Formula & System & Theory & Remark & net Bader charge of the reacting O atom at the TS [e] & net Bader charge of the reacting H atom at the TS [e] & net Bader charge of the reacting Hf atom at the TS [e] & net Bader charge of the reacting C atom at the TS [e] \\
\hline
a-HfO$_{2}$ (6.7 OH/nm²) & reaction O-H* + Hf(MeCp)2Me(OMe) → O-Hf(MeCp)2(OMe)* + CH4 (Hf(MeCp)2Me(OMe) = methoxo(methyl)bis(methylcyclopentadienyl)hafnium) at a full inhibitor layer of ethanol (bound by EtOH + OH* → C2H5O* + H2O; 5.9 per nm²), 1.19 nm² periodic slab model & r²SCAN+rVV10 & a surface atom is drawn up, over an unknown barrier; an unconfirmed saddle; one patch of a glass that a learned potential made & -1.30 & 0.47 & 2.38 & -0.44 \\